With r2SCAN meta-GGA, we obtain for Si: silicon with 1 F and 1 Sn added, and 3 Si removed, in charge state −1, structure 44154a an energy referenced to the starting point of -1.75 eV.
With r2SCAN meta-GGA, we obtain for SrSn₃S₄ (Cm, monoclinic) a crystallographic density Dx of 4.51 g/cm3, an E_compound − E_competing phases of 23 meV/atom and a cohesive energy of the solid of 3.89 eV/atom.